First-principles data

r2SCAN+SOC gives the (11-20) facet of Zn4RhIrSi2 in P-6m2, hexagonal (8.1 Å slab) (remark: doubtful: it includes the strain energy of another functional's geometry) a γ_surf of 1.5 J/m². DFT (r2SCAN) gives GaAlSr6O2 in Fm-3m, cubic an average volume per atom of 27 Å^3/atom. TASK gives bismuth substituting for selenium (next to 3 Mo) in Mo3WS4Se4 in Pmm2, orthorhombic (1/8 substitution) a calculated maximum gap around the Fermi energy of 0.743 eV and a calculated energy gap between occupied and unoccupied states of 0.000 eV. hybrid DFT (HSE06) gives InNi3Mg2 in P63/mmc, hexagonal a density of states within about 0.4 eV of the Fermi energy of 0.415 states/eV per atom.